{"formula": "TiZnSn", "sg": "P63/mmc", "case": "on the lattice of TiZnAl", "xc": "PBEsol+SOC", "near-Fermi-level density of states (DOS, window half-width ≈ 0.2 eV) [states/eV per atom]": 1.028}
{"formula": "Ni3InSn3", "sg": "Cm", "xc": "DFT-PBEsol", "near-Fermi-level density of states (DOS, window half-width ≈ 0.2 eV) [states/eV per atom]": 0.483}
{"formula": "tetragonal Ni6CoFe", "sg": "P4/mmm", "xc": "DFT-r2SCAN", "near-Fermi-level density of states (DOS, window half-width ≈ 0.2 eV) [states/eV per atom]": 0.934, "spin polarization around the Fermi energy [%]": -70.63, "Voigt–Reuss–Hill shear modulus [GPa]": 101.9, "E_VRH [GPa]": 264.0, "elastic modulus C11 [GPa]": 374.9, "elastic modulus C12 [GPa]": 96.91}
{"formula": "hexagonal InAu3Cu3Ag", "sg": "P-6m2", "xc": "DFT-r2SCAN", "near-Fermi-level density of states (DOS, window half-width ≈ 0.2 eV) [states/eV per atom]": 0.212}
{"formula": "cubic AuGeSb", "sg": "F-43m", "xc": "DFT-PBEsol", "near-Fermi-level density of states (DOS, window half-width ≈ 0.2 eV) [states/eV per atom]": 0.271, "Fermi velocity averaged over the Fermi surface [10⁵ m/s]": 7.774, "Voigt–Reuss–Hill shear modulus [GPa]": 20.47, "E_VRH [GPa]": 57.09, "elastic modulus C11 [GPa]": 127.6, "elastic modulus C12 [GPa]": 71.80}
{"formula": "tetragonal Nb2N", "sg": "P42/mnm", "xc": "rSCAN", "near-Fermi-level density of states (DOS, window half-width ≈ 0.2 eV) [states/eV per atom]": 0.702}
{"formula": "cubic YB6", "sg": "Pm-3m", "case": "+1% biaxial strain in the (110) plane", "xc": "MVS", "near-Fermi-level density of states (DOS, window half-width ≈ 0.2 eV) [states/eV per atom]": 0.116}
{"formula": "TaCu5", "sg": "C2/m", "xc": "SOGGA", "near-Fermi-level density of states (DOS, window half-width ≈ 0.2 eV) [states/eV per atom]": 0.380}